Simulation summary

NO adsorbed on Ru(0001) already carrying 2.0 CH2CHCHCH2 adsorbates per square nanometre (1.02 nm² cell) was studied in RPBE//rev-vdW-DF2 (remark: the same calculation in rev-vdW-DF2 missed its lab check on clean surfaces), where its ΔE_ads (negative for stable adsorption) equals -2.22 eV and its change in adsorbate binding energy from the clean surface (positive = weakened, negative = strengthened) equals -0.04 eV.